HSE06 on r²SCAN geometries run on InGaZnO₄ (amorphous), Zn atom (neighbours O at 1.89, 1.95 and 1.99 Å; H at 1.75 Å; nearest metal Ga at 2.97 Å; 1.75 Å from the defect) at an O vacancy holding one H (charge +1; as H on metal; the missing O was bonded to 1 In and 2 Zn; nearest metals Zn at 2.0 Å, In at 2.1 Å, Zn at 2.3 Å, Ga at 2.8 Å and Ga at 3.0 Å) (remark: such values missed their lab check; a learned potential made the glass) finished: quadrupole coupling C_Q of ⁶⁷Zn = 21.8 MHz, field-gradient asymmetry η = 0.55